Simulation summary

InSi8P (R3m) (carriers: holes, per-atom: 0.1) was studied in r²SCAN, where its superconducting T_c at 0.1 holes/atom (r2SCAN) equals 0.5 K, its anisotropic T_c at a doping of 0.1 holes per atom (r2SCAN) equals 0.5 K, its electron-phonon coupling strength calculated with r2SCAN at a hole concentration of 0.1 per atom equals 0.36 and its logarithmic average phonon frequency ω_log at 0.1 holes per atom in r2SCAN equals 25.3 meV. LiZn2InS4 (I-42m) (carriers: holes, per-atom: 0.1) was studied in r²SCAN, where its superconducting T_c at 0.1 holes/atom (r2SCAN) equals 0.0 K, its anisotropic T_c at a doping of 0.1 holes per atom (r2SCAN) equals 0.0 K, its electron-phonon coupling strength calculated with r2SCAN at a hole concentration of 0.1 per atom equals 0.26 and its logarithmic average phonon frequency ω_log at 0.1 holes per atom in r2SCAN equals 13.3 meV. Within r²SCAN, Bi2SnTe4 (R-3m) (carriers: holes, per-atom: 0.1) is found to have a superconducting T_c at 0.1 holes/atom (r2SCAN) of 3.5 K, an anisotropic T_c at a doping of 0.1 holes per atom (r2SCAN) of 3.7 K, an electron-phonon coupling strength calculated with r2SCAN at a hole concentration of 0.1 per atom of 0.73 and a logarithmic average phonon frequency ω_log at 0.1 holes per atom in r2SCAN of 8.1 meV. Within r²SCAN, MgGeS2 (P-3m1) (carriers: holes, per-atom: 0.1) (remark: the doped crystal may be unstable) is found to have a superconducting T_c at 0.1 holes/atom (r2SCAN) of 30.4 K, an anisotropic T_c at a doping of 0.1 holes per atom (r2SCAN) of 29.7 K, an electron-phonon coupling strength calculated with r2SCAN at a hole concentration of 0.1 per atom of 3.06 and a logarithmic average phonon frequency ω_log at 0.1 holes per atom in r2SCAN of 10.3 meV. Si2As (R-3m) (carriers: holes, per-atom: 0.1) was studied in r²SCAN, where its superconducting T_c at 0.1 holes/atom (r2SCAN) equals 0.3 K, its anisotropic T_c at a doping of 0.1 holes per atom (r2SCAN) equals 0.7 K, its electron-phonon coupling strength calculated with r2SCAN at a hole concentration of 0.1 per atom equals 0.35 and its logarithmic average phonon frequency ω_log at 0.1 holes per atom in r2SCAN equals 19.5 meV. WSi2N4 (R3m) (carriers: holes, per-atom: 0.1) was studied in r²SCAN, where its superconducting T_c at 0.1 holes/atom (r2SCAN) equals 30.8 K, its anisotropic T_c at a doping of 0.1 holes per atom (r2SCAN) equals 30.0 K, its electron-phonon coupling strength calculated with r2SCAN at a hole concentration of 0.1 per atom equals 1.17 and its logarithmic average phonon frequency ω_log at 0.1 holes per atom in r2SCAN equals 29.9 meV. bismuth sulphide (Pnma) (carriers: holes, per-atom: 0.1) was studied in r²SCAN, where its superconducting T_c at 0.1 holes/atom (r2SCAN) equals 3.9 K, its anisotropic T_c at a doping of 0.1 holes per atom (r2SCAN) equals 4.5 K, its electron-phonon coupling strength calculated with r2SCAN at a hole concentration of 0.1 per atom equals 0.72 and its logarithmic average phonon frequency ω_log at 0.1 holes per atom in r2SCAN equals 10.1 meV. Within r²SCAN, CdBeS2 (I-42d) (carriers: holes, per-atom: 0.1) is found to have a superconducting T_c at 0.1 holes/atom (r2SCAN) of 1.7 K, an anisotropic T_c at a doping of 0.1 holes per atom (r2SCAN) of 2.2 K, an electron-phonon coupling strength calculated with r2SCAN at a hole concentration of 0.1 per atom of 0.46 and a logarithmic average phonon frequency ω_log at 0.1 holes per atom in r2SCAN of 22.2 meV.